BaCa2N2 [P-3m1]
functional: r2SCAN
formation energy: -0.77 eV/atom

HRbSeSi [P2_1/m]
functional: r2SCAN+rVV10
formation energy: -0.68 eV/atom